First-principles data

Q: What does PET-MAD (a learned potential) give for oxygen on a monolayer of Mo on Pt(111) at +1% strain?
A: The adsorption energy of oxygen at a coverage of 1/4 ML is -5.35 eV, the incremental adsorption energy of O from 1/4 to 1/2 ML coverage is -5.46 eV, the differential E$_{ad}$ of O (θ from 1/2 to 1 ML) is -4.76 eV and the frequency of the oxygen vibration normal to the surface at 1/4 ML coverage is 487 cm⁻¹.

Q: What does r2SCAN (VASP, relaxed) give for the interfacial Si hop via Si⁰-Si²⁺-O in Si(110)/SiO$_2$ (model D, entry #25, 2.35 Å Si-Si bond, 134° Si-O-Si angle)?
A: The formation energy E$_f$ relative to the atom in bulk crystalline Si is 2.46 eV and the migration barrier height ΔE$_m$ is 1.33 eV.

Q: What does PET-MAD (a learned potential) give for the second configuration of the Cu Σ27(115) GB with interstitial S at site 3?
A: The segregation energy per point defect is -0.186 eV, the γ$_{GB}$ is 0.62 J m-2 and the grain boundary excess volume is 1.13 angstrom.

Task: estimate the PET-MAD (a learned potential) result for the ruthenium (10$\bar{1}$2) grain boundary containing interstitial sulfur (site 1) and interstitial carbon (site 3).
Answer: segregation energy per point defect -0.651 eV and grain boundary excess volume 1.01 angstrom

Q: What does r2SCAN (VASP, relaxed) give for the amorphous Ti$_{0.50}$Ge$_{0.50}$ contact to Ge with As substituted for Ge at film site 12 (neighbours: 7 Ti, sample 2)?
A: The E$_{seg}$ relative to the bulk is -1.51 eV, the electron SBH shift is 0.00992 eV and the ΔV (doped − undoped) is -0.292 Å^3.

Q: What does r2SCAN give for a Σ17(334) GB in Mo with S occupying interstitial position 3?
A: The segregation energy per point defect is -2.66 eV, the γ$_{GB}$ is 0.57 J m-2, the grain boundary excess volume is 0.523 angstrom and the resistance-area product is 0.8315 fΩ m².

Q: What does PET-MAD (a learned potential) give for the Be hop along the O-Si⁴⁺-O unit around site 1 (Si-O-Si bond angles of 121° and 128°) in Si(111)-SiO$_2$ interface model E strained by -1.5%?
A: The formation energy E$_f$ relative to the atom in bulk crystalline Si is 1.54 eV and the migration barrier height ΔE$_m$ is 0.351 eV.

Q: What does r2SCAN give for the Rh Σ11(113) GB with H segregated to interstitial site 1 in a 2× supercell?
A: The segregation energy per point defect is -0.169 eV, the γ$_{GB}$ is 0.388 J m-2 and the grain boundary excess volume is 0.173 angstrom.

Q: What does PET-MAD (a learned potential) give for Mo Σ3(112) with O_i at GB site 2?
A: The segregation energy per point defect is -1.67 eV, the γ$_{GB}$ is -1.61 J m-2 and the grain boundary excess volume is 0.562 angstrom.

Task: estimate the HSE06 + spin-orbit coupling result for the B-on-Si defect in atomic layer 3 (site 4, next to 4 Si atoms) of the Si/amorphous Ti$_{0.50}$Si$_{0.50}$ junction, sample 14.
Answer: E$_{seg}$ relative to the bulk -0.795 eV and electron SBH shift 0.352 eV

Q: What does HSE06 (CP2K, on relaxed structures, arrangements: 3) give for interfacial Si migration in Si(001)/SiO$_2$ (model A, entry 1, route Si(0)-Ge-O, Ge-substituted Si(+3) site, Si-Si = 2.39 Å, Si-O-Si = 118 deg)?
A: The formation energy E$_f$ relative to the atom in bulk crystalline Si is 3.62 eV and the E$_{final}$ − E$_{initial}$ for the jump is -0.609 eV.

Q: What does HSE06 (our DFT code, unrelaxed) give for a-Ti$_{0.50}$Si$_{0.50}$/Si contact sample #11 with Si-site Sn in the film (site #1, neighbors 6 × Ti, 2 × Si)?
A: The E$_{seg}$ relative to the bulk is 0.557 eV and the electron SBH shift is 0.00667 eV.

Task: estimate the PET-MAD (a learned potential) result for oxygen adsorbed on a single atomic layer of magnesium over rhenium on aluminum (111).
Answer: adsorption energy of oxygen at a coverage of 1/4 ML -5.13 eV, incremental adsorption energy of O from 1/4 to 1/2 ML coverage -4.85 eV, differential E$_{ad}$ of O (θ from 1/2 to 1 ML) -2.61 eV and frequency of the oxygen vibration normal to the surface at 1/4 ML coverage 423 cm⁻¹

Q: What does r2SCAN (VASP, relaxed) give for Ge-site Ga at the junction of amorphous Ti$_{0.50}$Ge$_{0.50}$ with Ge (sample no. 1, layer 1, site no. 1, local environment: 1 Ti, 4 Ge)?
A: The E$_{seg}$ relative to the bulk is -0.168 eV, the electron SBH shift is 0.0983 eV and the ΔV (doped − undoped) is -2.11 Å^3.

Task: estimate the the mean of r2SCAN and BEEF-vdW result for O/Ta(110) at -1% strain.
Answer: adsorption energy of oxygen at a coverage of 1/4 ML -4.98 eV, incremental adsorption energy of O from 1/4 to 1/2 ML coverage -4.80 eV, differential E$_{ad}$ of O (θ from 1/2 to 1 ML) -3.97 eV, frequency of the oxygen vibration normal to the surface at 1/4 ML coverage 480 cm⁻¹ and energy to exchange the top two layers with adsorbed oxygen 0.00 eV per atom

Q: What does PET-MAD (a learned potential, unrelaxed) give for Ga for Si in the film (site 11, with 7 Ti and 2 Si as neighbours) at a contact of amorphous Ti0.50(Si,Ge)0.50 on Si0.5Ge0.5, sample 7?
A: The E$_{seg}$ relative to the bulk is 0.295 eV.

Task: estimate the r2SCAN result for the Σ3(111) GB in Cu with interstitial O at site 3 in a 3× supercell.
Answer: segregation energy per point defect -0.228 eV, γ$_{GB}$ -0.19 J m-2, grain boundary excess volume 0.589 angstrom and resistance-area product 1.906 fΩ m²

Task: estimate the PET-MAD (a learned potential, unrelaxed) result for Si-site Sb at the junction of amorphous Ti$_{0.50}$Si$_{0.50}$ with Si (sample no. 14, layer 2, site no. 3, local environment: 2 Ti, 4 Si).
Answer: E$_{seg}$ relative to the bulk -0.639 eV

Q: What does r2SCAN (VASP, relaxed) give for Ga in a void of the film (site 2, with 2 Ti and 5 Si as neighbours) at a contact of amorphous Ti0.50Si0.50 on Si, sample 25?
A: The E$_{seg}$ relative to the bulk is -0.604 eV, the electron SBH shift is 0.140 eV and the ΔV (doped − undoped) is 8.74 Å^3.

Task: estimate the PET-MAD (a learned potential) result for a Σ = 11 (113) CSL boundary in iridium (2-fold simulation cell) with one H atom in each of voids 1 and 2, O in place of the loosely packed Ir atom and Si in place of the tightly packed one.
Answer: segregation energy per point defect -0.455 eV, γ$_{GB}$ -0.736 J m-2 and grain boundary excess volume 1.55 angstrom

Task: estimate the PET-MAD (a learned potential, unrelaxed) result for sample 12 of the a-Ti$_{0.50}$(Si,Ge)0.50/Si$_{0.5}$Ge$_{0.5}$ contact stack with Sb in place of Si in the amorphous layer (site 6, coordination shell of 4 Ti, 1 Ge and 1 Si).
Answer: E$_{seg}$ relative to the bulk -0.211 eV

Task: estimate the r2SCAN (VASP, relaxed) result for the boron impurity replacing the silicon atom at site 1 (surrounded by 4 Si) in atomic layer 3 of sample 3 of an amorphous Ti$_{0.62}$(Si,Ge)0.38 contact to Si$_{0.5}$Ge$_{0.5}$.
Answer: E$_{seg}$ relative to the bulk 0.0595 eV, electron SBH shift 0.249 eV and ΔV (doped − undoped) -9.82 Å^3

Q: What does a tunnelling model on HSE06 + spin-orbit coupling give for the S-on-Si defect in atomic layer 2 (site 1, next to 4 Si atoms) of the Si/amorphous Ti$_{0.50}$Si$_{0.50}$ junction, sample 14?
A: The log₁₀ of contact resistivity ρ$_c$ in Ω-cm² is -9.12.

Task: estimate the PET-MAD (a learned potential) result for Si hopping along S(for O)-Si⁴⁺-O at a Si(001)/SiO2 interface, model A (around 30: Si-O-Si 161° and 154°).
Answer: formation energy E$_f$ relative to the atom in bulk crystalline Si 3.64 eV and E$_{final}$ − E$_{initial}$ for the jump -0.304 eV